1. ordered In₀.₅Ga₀.₅As₀.₃₇₅P₀.₆₂₅ in #38: revTPSS (remark: doubtful: it includes the strain energy of another functional's geometry) ΔH_mix relative to InGaAs₂ (Amm2) and InGaP₂ (Amm2) 3.961 meV atom⁻¹